The point defect F_S in BiInS₃ (Pnma) (Wyckoff position 4c at (0.5, 0.25, 0.12)) was studied in HSE06 hybrid DFT, where its transition level above valence band (+1/0) equals 2.17 eV and its transition level below conduction band (+1/0) equals 0.00 eV.
Within HSE06 hybrid DFT, the point defect V_Al in ordered Ga₁.₅Al₀.₅O₃ (R3̄) is found to have a transition level above valence band (-2/-3) of 2.04 eV and a transition level below conduction band (-2/-3) of 3.25 eV.
Within HSE06 hybrid DFT, a random alloy of As2S2.688Se0.312 (P21/c) is found to have a gaps to the conduction edge at other points (Γ) of 2.65 eV and a gaps to the conduction edge at other points (near k = (0.23, 0.31, −0.28)) of 2.71 eV.
Within r2SCAN meta-GGA, the (001) surface of BaNb2O6 (C2221) (ending in half a plane of O over O, from the bulk band edges) is found to have an ionization energy of 7.5 eV.